orthorhombic BaSi2, under biaxial strain of -1.6% in the (010) plane by r²SCAN -> longest distance from Si to its first shell of neighbours 2.415 Å, strain normal to the (010) plane 1.066 %
Si5C (Imm2), at a pressure of 4.5 GPa by GGA-PBEsol -> longest distance from Si to its first shell of neighbours 2.316 Å, change in volume -3.586 %
B31 NiSi, under biaxial strain of +3% in the (001) plane by r²SCAN -> longest distance from Si to its first shell of neighbours 2.728 Å, strain normal to the (001) plane -2.885 %
Si7C (Amm2), under biaxial strain of -2% in the (010) plane by GGA-PBEsol -> longest distance from Si to its first shell of neighbours 2.371 Å, strain normal to the (010) plane 1.383 %
Ag2CdSiSeTe3 (Cm), under biaxial strain of -3.6% in the (100) plane by HSE -> longest distance from Si to its first shell of neighbours 2.536 Å, strain normal to the (100) plane 3.188 %
Sn4SiGe5 (Imm2) by r²SCAN -> longest distance from Si to its first shell of neighbours 2.486 Å
Sn5GeSi3C (Cm), under biaxial strain of -1.5% in the (001) plane by r²SCAN -> longest distance from Si to its first shell of neighbours 2.621 Å, strain normal to the (001) plane 1.175 %
NbMo4Si (Amm2), +2% uniaxial strain along [001] by r²SCAN -> longest distance from Si to its first shell of neighbours 3.215 Å, mean transverse strain -0.658 %